First-principles data

1. Tl3SbAs2Te6 (space group C2/m): SOGGA enthalpy of mixing ΔH_mix from the R-3m end members TlAsTe2 and TlSbTe2 4.656 meV atom⁻¹